Computed values

compound & space group & case & method & theoretical bandgap [eV] \\
\hline
InB6N7 & Fmm2 & - & hybrid DFT (HSE06) & 4.14 \\
ZrHf2S3Se3 & P3m1 & (0001) biaxial strain, ε_∥ = +1.5%, ε_⊥ = 0 & rev-vdW-DF2 & 0.30 \\